We ran r²SCAN ΔSCF on r²SCAN+rVV10 geometries on an In atom (in C4H10In; bonded to 2 C, and to 2 O of the surface) of reacted InEt3 (split into C4H10In (on O) and C2H5 (on In)) on bare a-InGaZnO₄ surface (surface concentration Γ = 0.86 nm⁻²) (remark: its lab check passed, but had no case like this; one small patch, and a learned potential made the glass; other products may be lower) and found that its In 3d5/2 binding energy shift relative to the substrate peak is -0.20 eV, its initial-state component of the In 3d5/2 binding energy shift with respect to the substrate line is -0.15 eV and its final-state (screening) contribution to the In 3d5/2 binding energy shift from the substrate line is -0.05 eV.